Ni diffusion along the Σ11 (113)[1-10] symmetric tilt grain boundary in fcc Rh by GGA-PBEsol (remark: the same calculation in r2SCAN missed its lab check) -> vacancy-mediated migration barrier of substitutional Ni on Rh sites along [1-10], as an Ni–vacancy pair 1.01 eV, vacancy-mediated migration barrier of substitutional Ni on Rh sites along [33-2], as an Ni–vacancy pair 1.66 eV, Ni interstitial(cy) migration barrier along [1-10] 1.86 eV, Ni interstitial(cy) migration barrier along [33-2] 1.86 eV